Formula	Case	Method	Result
gas-phase abstraction Ru(dmbd)(CO)3 + O → Ru(CH3C(CH2)C(CH2)CH2)(CO)3 + OH	dmbd: 2,3-dimethylbutadiene	ωB97X-D3(BJ)	first reactant's reacting C–H bond length 1.10 angstrom; C–H Mayer bond order in the first reactant (reacting bond) 0.96; Ru Hirshfeld charge (first reactant) 0.29 e; Hirshfeld atomic charge of the carbon at the reaction centre in the first reactant -0.11 e
gas-phase abstraction Ru(MeCp)2 + O → Ru(cyclo[C(CH2)CHCHCHCH])(MeCp) + OH	-	ωB97X-D3(BJ)	first reactant's reacting C–H bond length 1.10 angstrom; C–H Mayer bond order in the first reactant (reacting bond) 0.96; Ru Hirshfeld charge (first reactant) 0.30 e; Hirshfeld atomic charge of the carbon at the reaction centre in the first reactant -0.11 e
abstraction reaction Nb(CH3O)5 + Cl → Nb(CH3O)4(HCHO) + HCl in the gas phase	-	ωB97X-D3(BJ)	first reactant's reacting C–H bond length 1.10 angstrom; C–H Mayer bond order in the first reactant (reacting bond) 0.96; Nb Hirshfeld charge (first reactant) 1.00 e; Hirshfeld atomic charge of the carbon at the reaction centre in the first reactant -0.03 e
gas-phase transition structure for abstraction by O from Zn(CH3)2, forming Zn(CH2)(CH3) and OH	on the S = 1 surface	ωB97X-D3(BJ)	C···H separation in the bond undergoing cleavage 1.30 angstrom; MBO(C–H) for the breaking bond 0.52; length of the developing oxygen–hydrogen bond 1.18 angstrom; Mayer bond order (MBO) of the O–H bond being formed 0.49
the gas-phase abstraction Sn(CH3)4 + OH → Sn(CH2)(CH3)3 + H2O	-	ωB97X-D3(BJ)	first reactant's reacting C–H bond length 1.10 angstrom; C–H Mayer bond order in the first reactant (reacting bond) 0.95; Sn Hirshfeld charge (first reactant) 0.52 e; Hirshfeld atomic charge of the carbon at the reaction centre in the first reactant -0.26 e